{"formula": "NaMn(SCN)3·3H2O", "sg": "#147", "xc": "r2SCAN+rVV10 and HSE06", "optical dielectric constant": 3.02, "ionic permittivity": 3.30, "refr. index": 1.74, "birefringence": 0.197, "reflectance in the transparent region below the gap": 0.072, "electronic polarisability [Å³ per formula unit]": 25.3}
{"formula": "epsilon-TiO", "xc": "r2SCAN+U", "remark": "without LO-TO splitting", "top zone-centre optical mode [1/cm]": 568}
{"formula": "Ti(PO4)F", "sg": "C2/c", "case": "holes", "xc": "HSE06 + spin-orbit coupling", "thermoelectric power at 300 K and a carrier density of 1e+18 cm⁻³ [μV K⁻¹]": 749, "thermoelectric power at 300 K and a carrier density of 1e+19 cm⁻³ [μV K⁻¹]": 551, "thermoelectric power at 300 K and a carrier density of 1e+20 cm⁻³ [μV K⁻¹]": 355, "thermoelectric power at 300 K and a carrier density of 1e+21 cm⁻³ [μV K⁻¹]": 170}
{"formula": "trirutile NiSb2O6", "xc": "r2SCAN+U", "Ni c-axis RMS displacement at 298 K [Å]": 0.054, "rms vibrational amplitude of nickel in a direction perpendicular to c at 298 K [Å]": 0.064, "Sb c-axis RMS displacement at 298 K [Å]": 0.046, "rms vibrational amplitude of antimony in a direction perpendicular to c at 298 K [Å]": 0.052, "O c-axis RMS displacement at 298 K [Å]": 0.061, "rms vibrational amplitude of oxygen in a direction perpendicular to c at 298 K [Å]": 0.077}
{"formula": "Nb8 O14 Sr1", "sg": "#55", "xc": "r2SCAN + spin-orbit coupling", "remark": "The undoped crystal's own electrons and holes change the coefficient by 10 μV/K or more up to 10¹⁸ per cm³ at 300 K, up to 10²⁰ at 600 K and up to 10²¹ at 900 K, and the second set's often at heavier doping and lower temperature too. Those values, of which some even have their sign reversed, hang on the gap, and on giving electrons and holes the same relaxation time. r2SCAN usually makes a gap too narrow. HSE06 gives these bands a gap of 0.92 eV", "relaxation-time-normalized electrical conductivity of the undoped crystal parallel to the c axis at 300 K [×10¹⁸ per Ω m s]": 0.0042, "relaxation-time-normalized electrical conductivity of the undoped crystal parallel to the c axis at 600 K [×10¹⁸ per Ω m s]": 0.50, "relaxation-time-normalized electrical conductivity of the undoped crystal parallel to the c axis at 900 K [×10¹⁸ per Ω m s]": 2.9}
{"formula": "Ca1 F4 Pd1", "sg": "#140", "case": "conduction-band electrons", "xc": "PBEsol on HSE06 bands", "remark": "The power factor isn't converged with the carriers' mesh of wavevectors; At their thermal speed the carriers would travel less than 0.5 nm between collisions, so transport in bands, which the calculation assumes, doesn't hold", "drift mobility at 300 K [cm²/Vs]": 3.8, "density-of-states-weighted mobility at 300 K [cm²/Vs]": 27, "diffusivity at 300 K [cm²/s]": 0.098, "momentum scattering time (300 K) [fs]": 4.3, "acoustic-mode share of the electrical resistance to the nearest 5 per cent": 0.00, "transport effective mass at 300 K [mₑ]": 2.0}
{"formula": "Ba4 Sr1 Te5", "sg": "#166", "case": "holes", "xc": "HSE06 + spin-orbit coupling", "thermoelectric power at 600 K and a carrier density of 1e+18 cm⁻³ [μV K⁻¹]": 553, "thermoelectric power at 600 K and a carrier density of 1e+19 cm⁻³ [μV K⁻¹]": 355, "thermoelectric power at 600 K and a carrier density of 1e+20 cm⁻³ [μV K⁻¹]": 168, "thermoelectric power at 600 K and a carrier density of 1e+21 cm⁻³ [μV K⁻¹]": 69}
{"formula": "P2 S6 Zr1", "sg": "#84", "xc": "r2SCAN + spin-orbit coupling", "electrical conductivity per relaxation time σ/τ of the undoped material at 900 K [×10¹⁸ per Ω m s]": 6.1e-05}
{"formula": "YAgHfS4", "sg": "Imma", "xc": "r2SCAN", "frequency of the highest polar LO mode [1/cm]": 341}
{"formula": "Ge3 La2 Zn6", "sg": "#189", "xc": "r2SCAN + spin-orbit coupling", "remark": "The undoped crystal's own electrons and holes change the coefficient by 10 μV/K or more up to 10²⁰ per cm³ at 300 K, up to 10²⁰ at 600 K and up to 10²¹ at 900 K, and the second set's often at heavier doping and lower temperature too. Those values, of which some even have their sign reversed, hang on the overlap, and on giving electrons and holes the same relaxation time. r2SCAN can close a real gap. HSE06 gives these bands no gap", "thermopower S (undoped, a direction, 300 K) [μV K⁻¹]": -44, "thermopower S (undoped, a direction, 600 K) [μV K⁻¹]": -47, "thermopower S (undoped, a direction, 900 K) [μV K⁻¹]": -28, "intrinsic Seebeck coefficient along the c axis at 300 K [μV K⁻¹]": -29, "intrinsic Seebeck coefficient along the c axis at 600 K [μV K⁻¹]": -29, "intrinsic Seebeck coefficient along the c axis at 900 K [μV K⁻¹]": -22}
{"formula": "In6S7", "sg": "P21/m", "case": "S 2p3/2 core level", "xc": "HSE06", "BE relative to the VBM [eV]": 160.99}
{"formula": "chalcopyrite ZnSiP2", "sg": "I-42d", "xc": "r2SCAN", "vibrational free energy at 50 K [meV atom⁻¹]": 53, "vibrational free energy at 100 K [meV atom⁻¹]": 52, "vibrational free energy at 200 K [meV atom⁻¹]": 41, "vibrational free energy at 298 K [meV atom⁻¹]": 21, "vibrational free energy at 600 K [meV atom⁻¹]": -77, "vibrational free energy at 1000 K [meV atom⁻¹]": -265}
{"formula": "Co2CrAl", "sg": "Fm-3m", "xc": "PBEsol", "ħω_p (majority spin) [eV]": 2.5, "majority-spin DOS at EF [per eV per atom]": 1.29, "majority-spin electron–phonon coupling constant λ": 0.57, "λtr (majority spin)": 0.78}
{"formula": "Ba4 O1 P1 Sb1", "sg": "#107", "case": "holes", "xc": "r2SCAN + spin-orbit coupling", "remark": "The undoped crystal's own electrons and holes change the coefficient by 10 μV/K or more up to 10¹⁸ per cm³ at 900 K, and the second set's often at heavier doping and lower temperature too. Those values hang on the gap, and on giving electrons and holes the same relaxation time. r2SCAN usually makes a gap too narrow. HSE06 gives these bands a gap of 1.07 eV", "max. power factor/τ (T = 300 K) [×10¹⁰ W/(m K² s)]": 3.4, "max. power factor/τ (T = 600 K) [×10¹⁰ W/(m K² s)]": 11, "max. power factor/τ (T = 900 K) [×10¹⁰ W/(m K² s)]": 20}
{"formula": "Ge1 Li1 Pd1 Sc1", "sg": "#216", "xc": "r2SCAN", "upper limit of the phonon spectrum [1/cm]": 408, "highest LO phonon frequency at Γ [1/cm]": 384, "DOS-weighted average phonon frequency ωav [1/cm]": 214, "equivalent Debye temperature for the first phonon frequency moment [K]": 410, "maximum phonon gap [1/cm]": 120, "zero-point energy [meV atom⁻¹]": 39.7}
{"formula": "Bi2 O9 Sr1 Ta2", "sg": "#36", "xc": "r2SCAN", "powder SHG coefficient [pm/V]": 1.79, "maximum second-order NLO coefficient d for co-polarized fundamental and SH waves [pm/V]": 3.45, "Miller's ratio [pm/V]": 0.041}
{"formula": "Ba4 Mg1 N6 Si2", "sg": "#70", "case": "at T = 600 K", "xc": "r2SCAN", "single-grain lattice thermal conductivity κl (a axis, 100 nm grain) [W/m·K]": 3.0, "phonon thermal conductivity in the b direction inside one 100 nm grain [W/m·K]": 0.78, "lattice contribution to the thermal conductivity along c within one grain of size 100 nm [W/m·K]": 0.99}
{"formula": "beta-KSiH3", "sg": "Pnma", "case": "holes", "xc": "r2SCAN + spin-orbit coupling", "max. power factor/τ (T = 300 K) [×10¹⁰ W/(m K² s)]": 14, "max. power factor/τ (T = 600 K) [×10¹⁰ W/(m K² s)]": 26, "max. power factor/τ (T = 900 K) [×10¹⁰ W/(m K² s)]": 34}
{"formula": "pyrite-type PtP2", "xc": "r2SCAN", "upper limit of the phonon spectrum [1/cm]": 526, "DOS-weighted average phonon frequency ωav [1/cm]": 302, "equivalent Debye temperature for the first phonon frequency moment [K]": 580, "maximum phonon gap [1/cm]": 61, "zero-point energy [meV atom⁻¹]": 56.3, "specific isochoric heat capacity cv at T = 298 K [kJ/(kg K)]": 0.240}
{"formula": "Ba1 Ca2 P1 Sb1", "sg": "#99", "xc": "r2SCAN+rVV10", "one-dimensional rms displacement of Ba atoms at 0 K [Å]": 0.048, "one-dimensional rms displacement of Ca atoms at 0 K [Å]": 0.056, "one-dimensional rms displacement of Sb atoms at 0 K [Å]": 0.045, "one-dimensional rms displacement of P atoms at 0 K [Å]": 0.054}
{"formula": "Cd1 Dy2 Te4", "sg": "#227", "case": "at T = 300 K", "xc": "r2SCAN+rVV10", "median heat-carrier MFP [nm]": 97, "median group velocity of heat-carrying phonons [km s⁻¹]": 1.4, "median relaxation time τ of the heat carriers [ps]": 61}
{"formula": "Cu1 O8 S2 Sr1", "sg": "#2", "xc": "r2SCAN", "remark": "without LO-TO splitting", "top zone-centre optical mode [1/cm]": 1172}
{"formula": "Ba2 Ge1 Se2 Te2", "sg": "#11", "xc": "r2SCAN+rVV10", "energy above the convex hull [meV atom⁻¹]": 0.0, "cohesive energy [eV per atom]": 4.16, "mass density [g/cm^3]": 5.34, "ΔHf (incl. SOC) [eV per atom]": -1.450}
{"formula": "Br4 K1 Tl1", "sg": "#52", "xc": "r2SCAN+rVV10", "upper limit of the phonon spectrum [1/cm]": 210, "highest LO phonon frequency at Γ [1/cm]": 210, "DOS-weighted average phonon frequency ωav [1/cm]": 91, "equivalent Debye temperature for the first phonon frequency moment [K]": 174, "maximum phonon gap [1/cm]": 40, "zero-point energy [meV atom⁻¹]": 16.8}